Simulation summary

1. FeCo (Pnma): DFT-HSE06 calculated energy gap 0.00 eV [experimental value: FeCo (phase not stated): band gap = 0 eV (metallic, no gap)]